## 3C-SiC [F-43m], Mg on Si's site, 3C polytype, charge -1, spin 1/2, about C3v symmetry, nucleus: Si with 4 C at 1.88 to 1.89 Å, 3.38 Å from the atom with the most spin, mean of 3 alike
PBEsol on HSE06 geometries results
remark: the isotropic part lacks core polarization
²⁹Si Fermi contact term: 3.11 MHz
²⁹Si anisotropic HFCC A_aniso (A∥ = A_iso + 2A_aniso): -0.22 MHz

## Si, complex formed by Sb at a substitutional site and Te at a substitutional site, charge 0, spin 1/2, about C3v symmetry, nucleus: Si with 4 Si at 2.35 to 2.36 Å, 3.87 Å from the atom with the most spin, mean of 3 alike
r2SCAN on HSE06 geometries results
remark: the cell is far too small for this state; the isotropic part lacks core polarization
²⁹Si Fermi contact term: -8.27 MHz
²⁹Si anisotropic HFCC A_aniso (A∥ = A_iso + 2A_aniso): -0.94 MHz

## quartz (SiO2) [P3_221], complex formed by a N atom occupying an O lattice site and interstitial Li, charge -1, spin 1/2, about C1 symmetry, nucleus: Si with 4 O at 1.60 to 1.62 Å, 3.14 Å from the atom with the most spin
r2SCAN on HSE06 geometries results
remark: this charge is never the stable one; the isotropic part lacks core polarization
²⁹Si Fermi contact term: -31.0 MHz
²⁹Si anisotropic HFCC A_aniso (A∥ = A_iso + 2A_aniso): -1.32 MHz

## zinc-blende SiGe [F-43m], Ga on Si's site next to interstitial H, an ordered alloy, charge -1, spin 1/2, about Cs symmetry, nucleus: Si with 1 H at 1.58 Å and 3 Ge at 2.37 Å, with the most spin
r2SCAN on HSE06 geometries results
remark: this charge is never the stable one; probably depends on the cell's size; the isotropic part lacks core polarization
²⁹Si Fermi contact term: -82.1 MHz
²⁹Si anisotropic HFCC A_aniso (A∥ = A_iso + 2A_aniso): -17.7 MHz

## HfSiO4 [I41/amd], Ni on Hf's site, charge -2, spin 1, about C2v symmetry, nucleus: Si with 4 O at 1.61 to 1.64 Å, 3.71 Å from the atom with the most spin, mean of 2 alike
DD-PBE0 on HSE06 geometries results
remark: the isotropic part lacks core polarization
²⁹Si Fermi contact term: -1.46 MHz
²⁹Si anisotropic HFCC A_aniso (A∥ = A_iso + 2A_aniso): -0.42 MHz

## β-Si3N4 [P63/m], Al on Si's site next to Si on N's site, charge +1, spin 1/2, on the N site with 3 Si at a mean 1.73 Å, about C1 symmetry, nucleus: Si with 3 N at 1.70 to 1.73 Å and 1 Si at 2.21 Å, 2.21 Å from the atom with the most spin
HSE06 results
remark: this charge is never the stable one; the isotropic part lacks core polarization
²⁹Si Fermi contact term: -33.0 MHz
²⁹Si anisotropic HFCC A_aniso (A∥ = A_iso + 2A_aniso): -4.50 MHz